Calculated properties

* NiTi$_{2}$ZrSi$_{4}$ [Pm, no. 6], vanadium-for-zirconium substitution, 1 in 4: PBEsol substitution energy 1.10 eV
* famatinite-type Cu$_{3}$AsSe$_{4}$, Cr$_{\mathrm{As}}$ defect, 1 in 4: PBEsol substitution energy -0.36 eV
* Ga$_{4}$In$_{3}$P$_{5}$As$_{2}$ [R3m, no. 160], Si$_{\mathrm{Ga}}$ defect (site 3 of 4), 1 in 12: HSE06 (remark: doubtful: it includes the strain energy of another functional's geometry) substitution energy 1.81 eV
* Cr4InGeC2 [P-6m2], Al substituting for Ge, 1 in 4: PBEsol substitution energy -0.07 eV
* Pd$_{3}$Ba$_{4}$ [I$\bar{4}$3d, no. 220], Ni$_{\mathrm{Pd}}$ defect, 1 in 12: PET-OMat-S (machine-learned potential) substitution energy 1.53 eV
* GaCo$_{4}$Y$_{2}$Ge$_{3}$ [P$\bar{4}$m2, no. 115], In$_{\mathrm{Ga}}$ defect, 1 in 4: HSE06 substitution energy 1.13 eV
* Zn4S3Se [P63mc], Te substituting for Se, 1 in 6: LDA (remark: doubtful: it includes the strain energy of another functional's geometry) substitution energy 0.95 eV
* Ga3AlAs4 [P3m1], C substituting for As (site 1 of 4), 1 in 16: r2SCAN substitution energy 2.91 eV
* PbZnS2 [P3m1], P substituting for S (site 4 of 4), 1 in 16: PBEsol+D3 (remark: doubtful: it includes the strain energy of another functional's geometry) substitution energy 1.12 eV
* AlGaBAs$_{3}$ [Pm, no. 6], S$_{\mathrm{As}}$ defect (site 6 of 6), 1 in 24: LDA (remark: doubtful: it includes the strain energy of another functional's geometry) substitution energy 0.34 eV
* Sc2S3 [Fddd], La substituting for Sc (site 2 of 2), 1 in 16: LDA (remark: doubtful: it includes the strain energy of another functional's geometry) substitution energy 0.39 eV
* CuCo$_{3}$S$_{8}$ [R$\bar{3}$, no. 148], Te$_{\mathrm{S}}$ defect (next to 3 Co and 1 S), 1 in 16: r2SCAN+SOC (remark: doubtful: it includes the strain energy of another functional's geometry) substitution energy 0.89 eV
* V [Im-3m], Co substituting for V, 1 in 32: r2SCAN+rVV10 substitution energy -0.55 eV
* La2CoPdC [P4/mmm], Zn substituting for Pd, 1 in 6: r2SCAN+rVV10 substitution energy 0.86 eV
* Sn2Ge3S2Se3 [Cm], Pb substituting for Ge (site 1 of 3), 1 in 9: HSE06 (remark: doubtful: it includes the strain energy of another functional's geometry) substitution energy -0.83 eV
* GaIr$_{3}$La$_{4}$ [Pmm2, no. 25], Co$_{\mathrm{Ir}}$ defect (site 2 of 3), 1 in 12: PBEsol substitution energy 1.30 eV
* SnZrBa$_{2}$O$_{6}$ [Fm$\bar{3}$m, no. 225], P$_{\mathrm{O}}$ defect, 1 in 24: SevenNet-l3i5 (machine-learned potential) substitution energy 6.31 eV
* W3MoSe3Te5 [P3m1], Nb substituting for W (next to 6 Se), 1 in 9: rVV10 substitution energy -1.36 eV
* IrMoV$_{2}$ [Fm$\bar{3}$m, no. 225], W$_{\mathrm{V}}$ defect, 1 in 16: r2SCAN substitution energy 1.16 eV
* Al$_{2}$Ga$_{4}$P$_{3}$As$_{3}$ [Pm, no. 6], Sn$_{\mathrm{Al}}$ defect (next to 2 As and 2 P), 1 in 4: PBEsol substitution energy 1.76 eV
* RuTaSr$_{2}$O$_{6}$ [Fm$\bar{3}$m, no. 225], Nb$_{\mathrm{Ta}}$ defect, 1 in 4: PBEsol substitution energy 0.34 eV
* InGd$_{3}$O$_{6}$ [R$\bar{3}$, no. 148], Tl$_{\mathrm{In}}$ defect (site 2 of 2), 1 in 4: r2SCAN substitution energy 2.72 eV
* GaRh$_{2}$BaAs [I4mm, no. 107], Bi$_{\mathrm{As}}$ defect, 1 in 5: vdW-DF2 (remark: doubtful: it includes the strain energy of another functional's geometry) substitution energy 1.21 eV
* BaYAgS2Se [Cmcm], Br substituting for Se, 1 in 6: BLYP (remark: doubtful: it includes the strain energy of another functional's geometry) substitution energy 1.03 eV
* Ni$_{2}$HfSi$_{2}$ [I4/mmm, no. 139], Mo$_{\mathrm{Ni}}$ defect, 1 in 10: r2SCAN substitution energy 1.97 eV
* PdAgTl2Cl6 [Fm-3m], Sn substituting for Tl, 1 in 8: r2SCAN (remark: doubtful) substitution energy 1.08 eV
* Cs$_{2}$GeSb$_{2}$ [C2/c, no. 15], Sn$_{\mathrm{Ge}}$ defect, 1 in 6: PET-OMat-S (machine-learned potential) substitution energy -0.25 eV
* L12 TiAl3 [Pm-3m], Ag substituting for Ti, 1 in 8: r2SCAN substitution energy 2.22 eV
* BaAg2BSe4 [I-42m], Al substituting for B, 1 in 4: PET-MAD-S 1.6 (machine-learned potential) substitution energy -2.05 eV
* Ag2CdSiS3Se [Cm], I substituting for Se, 1 in 4: SevenNet-l3i5 (machine-learned potential) substitution energy 0.30 eV
* SnZrS$_{2}$Te$_{2}$ [P3m1, no. 156], Sb$_{\mathrm{Sn}}$ defect (next to 6 Te), 1 in 8: MACE-MPA-0 (machine-learned potential) (remark: doubtful: it includes the strain energy of another functional's geometry) substitution energy 0.17 eV
* 2H-GaP, Ta$_{\mathrm{Ga}}$ defect, 1 in 18: WC (remark: doubtful: it includes the strain energy of another functional's geometry) substitution energy 2.15 eV